Q: What does r²SCAN give for Y3Mg3AgAu2 [P-62m]?
A: The shear modulus is 25.9 GPa, the Young's modulus is 69.3 GPa, the Poisson ratio is 0.34, the density is 6.79 g/cm³, the hydrostatic bulk modulus is 72.0 GPa and the universal anisotropy index is 0.90.

Q: What does r2SCAN+rVV10 give for SrSnTe₂ [R3̄m]?
A: The shear modulus is 23.9 GPa, the Young's modulus is 60.0 GPa, the Poisson ratio is 0.25, the density is 5.50 g/cm³, the hydrostatic bulk modulus is 40.4 GPa and the universal anisotropy index is 2.1.